ordered Sn$_{0.5}$Ge$_{0.5}$TiO$_4$ (space group Pmmm), +0.8% uniaxial deformation along [001]
functional: MS2
remark: doubtful: it includes the strain energy of another functional's geometry
energy relative to the unstrained cell: 0.504 meV/atom

ThCN (space group C2/m), +2% biaxial strain in (100), no Poisson relaxation
functional: GGA-PBEsol
energy relative to the unstrained cell: 9.978 meV/atom
mean in-plane stress, positive in tension: 4.622 GPa

Si$_2$CN$_4$ (space group Aea2), -2.4% (001) biaxial strain
functional: GGA-PBEsol
energy relative to the unstrained cell: 16.07 meV/atom
mean in-plane stress, positive in tension: -6.228 GPa

PbHfO$_3$ (space group Amm2), +2.4% (100) biaxial strain
functional: r²SCAN
remark: doubtful
energy relative to the unstrained cell: 12.90 meV/atom

InGa$_2$Al$_3$N$_6$ (space group Cm), -1.2% (010) biaxial strain
functional: PET-OMat-S (machine-learned potential)
energy relative to the unstrained cell: 3.930 meV/atom
mean in-plane stress, positive in tension: -4.374 GPa

α-SnO (space group P4/nmm), +2.4% (001) biaxial strain
functional: PBE+D3(BJ)
energy relative to the unstrained cell: 9.741 meV/atom
mean in-plane stress, positive in tension: 3.620 GPa

LaLuO$_3$ (space group P3m1), +2% (0001) biaxial strain
functional: GGA-PBEsol
energy relative to the unstrained cell: 8.526 meV/atom
mean in-plane stress, positive in tension: 4.795 GPa

AlVC$_2$ (space group P3m1), +2% (0001) biaxial strain
functional: GGA-PBEsol
remark: doubtful
energy relative to the unstrained cell: 11.71 meV/atom

TiRu2Al (space group P4/mmm), +3% uniaxial strain along [001], other dimensions held
functional: SevenNet-0 (machine-learned potential)
energy relative to the unstrained cell: 10.56 meV/atom
uniaxial stress, positive in tension: 7.806 GPa

Cu2SnS3 (space group Cc), +1.2% biaxial strain in the (001) plane
functional: r²SCAN
energy relative to the unstrained cell: 2.280 meV/atom
mean in-plane stress, positive in tension: 1.509 GPa

YSc$_2$AlN$_4$ (space group I4/mmm), -1.2% uniaxial deformation along [001]
functional: GGA-PBE
energy relative to the unstrained cell: 1.893 meV/atom
uniaxial stress, positive in tension: -4.352 GPa

CsCl-type RbBr, +1.5% uniaxial deformation along [110]
functional: GGA-PBE
energy relative to the unstrained cell: 0.343 meV/atom
uniaxial stress, positive in tension: 0.196 GPa

WMoTe4, sheet, +2.4% biaxial strain in its plane
functional: MACE-MPA-0 (machine-learned potential)
energy relative to the unstrained cell: 12.91 meV/atom
mean in-plane stress, positive in tension: 2.207 N/m

zinc-blende SiGe (space group F-43m), +1.6% biaxial strain in the (110) plane, other dimensions held
functional: GGA-PBE
energy relative to the unstrained cell: 6.357 meV/atom
mean in-plane stress, positive in tension: 2.799 GPa

stannite Cu$_2$MnSnS$_4$, +1.5% (001) biaxial strain
functional: MACE-MPA-0 (machine-learned potential)
energy relative to the unstrained cell: 1.779 meV/atom
mean in-plane stress, positive in tension: 0.918 GPa

WMo$_2$N$_3$ (space group P-6m2), -1% uniaxial deformation along [0001]
functional: SevenNet-l3i5 (machine-learned potential)
energy relative to the unstrained cell: 1.504 meV/atom
uniaxial stress, positive in tension: -4.649 GPa

hexagonal GaP, +1% uniaxial deformation along [11-20], cell otherwise fixed
functional: GFN1-xTB (tight binding)
energy relative to the unstrained cell: 0.857 meV/atom
uniaxial stress, positive in tension: 1.210 GPa

cubic diamond (C), +3% (110) biaxial strain
functional: GGA-PBE
energy relative to the unstrained cell: 35.35 meV/atom
mean in-plane stress, positive in tension: 32.13 GPa

MoGeSi (space group I4mm), +3% (001) biaxial strain
functional: GGA-PBE
energy relative to the unstrained cell: 30.91 meV/atom
mean in-plane stress, positive in tension: 10.96 GPa

ordered GaP$_{0.5}$Sb$_{0.5}$ (space group P-4m2), +1.5% (001) biaxial strain
functional: DFT-LDA
energy relative to the unstrained cell: 3.593 meV/atom
mean in-plane stress, positive in tension: 1.612 GPa

CdZn3O4 (space group Cm), +2% biaxial strain in the (100) plane
functional: GGA-PBEsol
energy relative to the unstrained cell: 5.267 meV/atom
mean in-plane stress, positive in tension: 3.281 GPa

MgCdPI (space group P3m1), +1% (0001) biaxial strain
functional: r²SCAN+D3(BJ)
energy relative to the unstrained cell: 1.936 meV/atom
mean in-plane stress, positive in tension: 1.010 GPa

rock-salt PbSe (space group Fm-3m), +1.6% biaxial strain in the (001) plane, other dimensions held
functional: PET-OMat-S (machine-learned potential)
energy relative to the unstrained cell: 5.421 meV/atom
mean in-plane stress, positive in tension: 1.765 GPa

ordered MoTe$_{1.5}$S$_{0.5}$, atomically thin sheet, biaxially strained in plane by +1.2%
functional: DFT-LDA
energy relative to the unstrained cell: 3.686 meV/atom
mean in-plane stress, positive in tension: 1.464 N/m

ordered Sn$_{0.5}$Ge$_{0.5}$Se$_{0.25}$S$_{0.5}$Te$_{0.25}$ (space group Pm), -0.8% uniaxial deformation along [001]
functional: rev-vdW-DF2
energy relative to the unstrained cell: 0.266 meV/atom
uniaxial stress, positive in tension: -0.352 GPa

CaSO$_4$ (space group F-43m), -1% uniaxial deformation along [111]
functional: PET-MAD-S 1.6 (machine-learned potential)
energy relative to the unstrained cell: 0.062 meV/atom
uniaxial stress, positive in tension: -0.133 GPa

InAl$_2$BP$_4$ (space group P3m1), +1.5% uniaxial deformation along [0001]
functional: GFN1-xTB (tight binding)
energy relative to the unstrained cell: 2.089 meV/atom
uniaxial stress, positive in tension: 2.211 GPa

HfGe$_2$Si$_3$N$_8$ (space group C2), -3% biaxial strain in (001), no Poisson relaxation
functional: GGA-PBEsol
energy relative to the unstrained cell: 29.14 meV/atom
mean in-plane stress, positive in tension: -14.94 GPa

KH$_3$F$_4$ (space group R-3c), +4.5% uniaxial deformation along [1-100]
functional: PET-MAD-S 1.6 (machine-learned potential)
remark: doubtful: it relaxed to a cell whose proportions differ from the given one's by over 8%
energy relative to the unstrained cell: 2.757 meV/atom
uniaxial stress, positive in tension: 1.734 GPa

Au$_2$CuInSn$_4$ (space group P2/m), +0.75% uniaxial deformation along [100]
functional: MACE-MPA-0 (machine-learned potential)
energy relative to the unstrained cell: 0.226 meV/atom
uniaxial stress, positive in tension: 0.392 GPa

α-Bi$_2$Se$_3$, +3% biaxial strain in (0001), no Poisson relaxation
functional: PBE+D3(BJ)
energy relative to the unstrained cell: 16.26 meV/atom
mean in-plane stress, positive in tension: 2.909 GPa

wurtzite AlN (space group P6$_3$mc), +1.5% uniaxial deformation along [11-20], cell otherwise fixed
functional: MACE-MPA-0+D3(BJ) (machine-learned potential)
energy relative to the unstrained cell: 2.648 meV/atom
uniaxial stress, positive in tension: 5.358 GPa